Calculated properties

amorphous SiO2 with 4.1 OH/nm², reaction [C4H12NSi]* + CoCp(CO)2 → [C4H12NSi]Co(C5H5)(CO)* + CO (CoCp(CO)2 = dicarbonyl(cyclopentadienyl)cobalt) at a full inhibitor layer of bis(dimethylamino)dimethylsilane (bound by SiMe2(NMe2)2 + H* → SiC4H12N* + C2H7N; 2.1 per nm²), less one molecule per cell,, cell footprint 1.45 nm², gas pressure set to 10 Pa
functional: transition-state theory on HSE06-D3(BJ)//r2SCAN+rVV10
remark: not checked against measurements; its electronic state is in doubt; one patch of a glass that a learned potential made; the reference layer relaxed to a lower form; the slab has a lower form; with estimated vibrations
log10 of the net rate per site in s⁻¹, ignoring competing reactions (150 °C): -14.2
log10 of the net rate per site in s⁻¹, ignoring competing reactions (250 °C): -11.5
log10 of the net rate per site in s⁻¹, ignoring competing reactions (350 °C): -9.7

TiN(100) (clean surface), reaction C2H5O* → C2H4O + H* at a full inhibitor layer of ethanol (bound by EtOH → C2H5O* + ½ H2; 6.7 per nm²), 1.78 nm² periodic slab model
functional: transition-state theory on r2SCAN+rVV10
remark: this method missed its lab check on layers' densities and losses; a structure isn't fully relaxed; an approximate top, which may be no true saddle; other bonds change too; the reference surface relaxed to a lower form; the saddle may be that of another motion; with estimated vibrations
log10 of the net rate per site in s⁻¹, ignoring competing reactions (150 °C): -20.4
log10 of the net rate per site in s⁻¹, ignoring competing reactions (250 °C): -13.9
log10 of the net rate per site in s⁻¹, ignoring competing reactions (350 °C): -9.5
log10 of the net rate per site in s⁻¹, ignoring competing reactions (450 °C): -6.3

amorphous HfO2 with 6.7 OH/nm², reaction O-H* + Hf(NMe2)4 → O-Hf(NMe2)3* + HNMe2 (Hf(NMe2)4 = tetrakis(dimethylamido)hafnium) at a full inhibitor layer of 1,2-ethanedithiol (bound by ethanedithiol + OH* → C2H5S2* + H2O; 3.3 per nm²), less one molecule per cell,, cell footprint 1.19 nm², gas pressure set to 10 Pa
functional: transition-state theory on r2SCAN+rVV10
remark: not checked against measurements; from a constrained structure, not a true saddle; one patch of a glass that a learned potential made; with estimated vibrations
log10 of the net rate per site in s⁻¹, ignoring competing reactions (150 °C): 4.1
log10 of the net rate per site in s⁻¹, ignoring competing reactions (250 °C): 4.1
log10 of the net rate per site in s⁻¹, ignoring competing reactions (350 °C): 3.5